First-principles data

compound & functional & energy change on exchange with a top-layer atom [eV] \\
\hline
a single Pt adatom on Cu(100) & r²SCAN+rVV10 & -0.555 \\